{"formula": "a-InGaZnO₄ at a low density of 5.24 g/cm³", "case": "O atom (bonded to 2 In and 1 Zn at 1.90 to 2.09 Å), non-defective cell, melt-quench realization 5", "xc": "r²SCAN with semicore states", "remark": "such values missed their lab check; a learned potential made the glass", "quadrupole coupling C_Q of ¹⁷O [MHz]": 4.50}